Simulation summary

Compound; Space group; Case; Functional; Remark; Heat of formation [eV atom⁻¹]
Hf3VN4; Pm-3m; -; r2SCAN+D3(BJ); not the ground state; -1.83
W2Mo3S2Se8; Cm; -; optB88-vdW; doubtful: it includes the strain energy of another functional's geometry; -0.65
Sc4BiTe2S; Pmmm; -; vdW-DF-cx; doubtful: it includes the strain energy of another functional's geometry; -1.28
Ga7N3Sb4; R3; -; rMS-RPBEl; doubtful: it includes the strain energy of another functional's geometry; 0.09
Pt2PdSe6; P-31m; freestanding sheet, 1 layer thick; PET-OMAD-S (machine-learned potential); doubtful: it includes the strain energy of another functional's geometry; -0.32
Zr3RhCu2Al3; P-62m; -; vdW-DF3-opt1; doubtful: it includes the strain energy of another functional's geometry; -0.61
ScCrO4; I41/amd; -; r²SCAN; -; -2.70
Fe4Co3; I4/mmm; -; GGA-PBEsol; -; -0.02
WPt2Ge3; Pmc21; -; HSE06; doubtful: it includes the strain energy of another functional's geometry; -0.37
NbCoSi; P-62m; -; optB88-vdW; doubtful: it includes the strain energy of another functional's geometry; -0.55
Nb3WMo2; Cm; -; r2SCAN+SOC; doubtful: it includes the strain energy of another functional's geometry; -0.10
ordered Hf0.5Zr0.5N; P-6m2; -; optB88-vdW; doubtful: it includes the strain energy of another functional's geometry; -2.05
Ti9Al3CN2; P-3m1; -; r²SCAN; -; -0.93
Ru3Co4Rh; Pmm2; -; BEEF-vdW; doubtful: it includes the strain energy of another functional's geometry; 0.10
LaPtPdGa2; P4/nmm; -; r2SCAN+SOC; doubtful: it includes the strain energy of another functional's geometry; -1.00
InAl5P3As3; P3m1; -; HSE06; doubtful: it includes the strain energy of another functional's geometry; -0.29
Ta3Se4; P63/m; -; SCAN+rVV10; doubtful: it includes the strain energy of another functional's geometry; -0.74
cesium manganese bromide (CsMnBr3); P63/mmc; -; GGA-PBEsol; not the ground state; -1.33
In6BiSb2Se3; C2/m; -; GGA-PBEsol; -; -0.23
Ti2FeCoSb2; I-42d; -; PET-OMat-S (machine-learned potential); -; -0.54
Sn2Pb3HgSe6; C2/m; -; PET-MAD-S 1.6 (machine-learned potential); -; -0.49
MgCdSe2; Cm; -; N12; -; -0.78
TiMo2Ge6; C222; -; PET-OMat-S (machine-learned potential); -; -0.22
LaNiSb; P63/mmc; -; MS-PBEl; doubtful: it includes the strain energy of another functional's geometry; -0.90